Calculated properties

We ran PBEsol on tetragonal Al2 K1 Na1 Te4 (I422) (remark: without LO-TO splitting) and found that its top optical phonon is 335 cm-1. We ran MACE-MPA-0 (machine-learned potential) on tetragonal perovskite LiLaTi<sub>2</sub>O<sub>6</sub> and found that its shear modulus (Hill average) is 87.00 GPa, its Young's modulus (Hill average) is 226.5 GPa, its elastic constant C11 is 331.5 GPa, its elastic constant C12 is 101.3 GPa, its elastic constant C13 is 133.2 GPa and its elastic constant C33 is 314.6 GPa.